crystal; symmetry; functional; colour CIELAB (L*); colour CIELAB (a*); colour CIELAB (b*); colour CIELAB (C*)
Bi1 Ga1 Mg6; Amm2, No. 38; DFT (r2SCAN); 91; 0.00; -1; 1